Calculated properties

With PBEsol on HSE06 geometries, we obtain for Al on Sn's site in rutile SnO2 (space group P42/mnm) (charge 0, spin 1/2, about C2v symmetry, nucleus: Sn with 6 O at 2.06 to 2.11 Å, 4.8 Å from the atom with the most spin) (remark: the isotropic part lacks core polarization) an isotropic ¹¹⁹Sn hyperfine coupling constant A_iso of 22.2 MHz and an anisotropic ¹¹⁹Sn hyperfine coupling constant b (A∥ = a + 2b) of 0.40 MHz.